DFT results

Q: What does SevenNet-0 (machine-learned potential) give for SrFeMnSi2 [I-4m2]?
A: The highest Γ-point phonon frequency of the simulation cell is 373.3 cm⁻¹.

Task: estimate the r²SCAN result for Mg3STe2 [#44].
Answer: atomic volume 30 Å³ per atom

Q: What does TPSSh give for Cs2NaInH6 [#225]?
A: The computed direct gap E_g,dir is 2.704 eV.

Task: estimate the HSE06 result for Mg6GeO8 [#225].
Answer: computed direct gap E_g,dir 6.192 eV

Task: estimate the OFR2 result for Zr4TiZn [#123].
Answer: atomic volume 20 Å³ per atom

Task: estimate the HSE06 result for Al3P2As [C222] (at 3 GPa).
Answer: computed band gap E_g 2.0 eV

Task: estimate the r²SCAN result for CaZrNb2B8 [Immm].
Answer: crystal density 5.590 g/cc, mean nearest-neighbour distance 2.038 Å, lattice parameter along the a axis 3.114 Å, cell length b 5.415 Å, length of lattice vector c 14.22 Å and average distance from the Zr site to its 18 nearest neighbors 2.773 Å

Task: estimate the LDA result for SbAs3O4F4 [#1].
Answer: atomic volume 15 Å³ per atom